Computed values

We ran r2SCAN+rVV10 on the reaction [C2H3O2]* + Hf(MeCp)2Me(OMe) → Me* + [C2H3O2]Hf(MeCp)2(OMe) (Hf(MeCp)2Me(OMe) = methoxo(methyl)bis(methylcyclopentadienyl)hafnium) at a full inhibitor layer of acetic acid (bound by AcOH + OH* → C2H3O2* + H2O; 3.4 per nm²) on amorphous SiO2 with 4.1×10¹⁴ OH/cm² (A = 1.45 nm² per cell) (remark: an unconfirmed saddle; one patch of a glass that a learned potential made; the slab has a lower form) and found that its Bader charge of the reacting Si atom at the transition state is 3.29 e, its Bader charge of the reacting O atom at the transition state is -1.44 e, its Bader charge of the reacting Hf atom at the transition state is 2.36 e and its Bader charge of the reacting C atom at the transition state is -0.58 e.